First-principles data

Within RPA+ on HSE06's orbitals, Sᵢ diffusion in diamond-cubic Ge (q=0) (remark: The program warned of gap_may_close) is found to have a migration barrier (in all three dimensions) of 1.51 eV.
Crᵢ diffusion in wurtzite AlN (q=0) was studied in CCSD(T) embedded in RPA+ (remark: At the highest saddle the closed shell isn't the lowest electronic state; If the spin changes on the way, to 4 unpaired electrons, the barrier in r2SCAN could be as low as 1.31 eV; If the spin changes on the way, to 4 unpaired electrons, the barrier in HSE06 could be as low as 1.23 eV; If the spin changes on the way, to 2 unpaired electrons, the barrier in r2SCAN in the smaller cell could be as low as 1.58 eV; this method missed its lab check), where its migration barrier (within the (0 0 1) plane) equals 2.98 eV.